HSE06 run on LiAgS in Cmme, orthorhombic finished: ΔHf = -0.81 eV atom⁻¹
PBEsol run on V4Co4SiGe3 in P-43m, cubic finished: softest optical mode frequency at q = 0 (negative if unstable) = 150.2 cm-1
SCAN+rVV10 run on WVMoCr in P4mm, tetragonal (remark: doubtful: it includes the strain energy of another functional's geometry) finished: excess enthalpy over a mechanical mixture of P4mm WMo2Cr and P4mm WV2Cr = -50.29 meV atom⁻¹
LMBJ run on SrMgTi2O6 in Fm-3m (remark: doubtful) finished: hole effective mass (harmonic mean over directions) = 1.451 m₀